Task: estimate the r2SCAN ΔSCF on r2SCAN+rVV10 geometries result for a C atom (in C2H5S; bonded to 3 H and C) of the adsorbed product of the step OH* + EtSH → SEt* + H2O on a-SiO2 with OH coverage of 4.1 nm⁻² (adsorbate coverage of 0.69 per nm²) (remark: not checked against measurements; one small patch, and a learned potential made the glass; the surface is metastable, as it has a lower form; the product may have lower forms).
Answer: C 1s binding energy shift relative to C bonded to 3 H and C in gas-phase ethanethiol -0.50 eV, initial-state part of the C 1s shift (relative to C bonded to 3 H and C in gaseous EtSH) 0.29 eV and final-state (screening) part of the C 1s shift (relative to C bonded to 3 H and C in gaseous EtSH) -0.79 eV